We ran r²SCAN on a Ga atom occupying a Ge lattice site (Ga_{Ge}) in rhombohedral GeSi12C (R3m, no. 160) (1/4 substitution) and found that its ΔE_sub is 0.52 eV.
We ran HSE06 on As substituting for S in Ba2SH2 (P-3m1) (1 in 6) (remark: doubtful: the run may have ended in a false, metastable or unconverged electronic or spin state) and found that its lattice constant a is 4.514 Å and its lattice constant c is 7.385 Å.
When an Ag atom occupying a Pd lattice site (Ag_{Pd}) in hexagonal VPd3 (P6_3/mmc, no. 194) (1/18 substitution) is calculated with r²SCAN, the lattice constant a is 5.499 Å, the lattice constant c is 4.470 Å, the average distance from the impurity site to the 12 nearest atoms is 2.770 Å and the change in average atomic volume is 1.075 %.
We ran r²SCAN on a Mn atom occupying a Ru lattice site (Mn_{Ru}) (site 3 of 4) in triclinic Ba2Ru7O18 (P-1, no. 2) (1/7 substitution) (remark: doubtful: the average over energy may be far from the value at the Fermi level itself, and can even change the other way) and found that its D(E) averaged from about 0.4 eV below to about 0.4 eV above E_F is 0.302 states/eV per atom.
We ran N12 on orthorhombic Sc4CBiPb (Cmcm, no. 63) and found that its D(E) averaged from about 0.4 eV below to about 0.4 eV above E_F is 0.631 states/eV per atom.
When the (100) surface of YTaO4 (Pmn21) (8.9 Å film) is calculated with r2SCAN+rVV10, the electron affinity (EA) is 2.01 eV.
We ran PET-MAD-S 1.6 (machine-learned potential) on a (001) slab of cubic calcium fluorotitanate (Fm-3m, no. 225) (d_slab = 12.3 Å) and found that its E_surf is 0.37 J/m2.
When a (010) slab of orthorhombic Au2Ag6Sb (Immm, no. 71) (d_slab = 17.4 Å) is calculated with r²SCAN, the E_surf is 0.92 J/m2.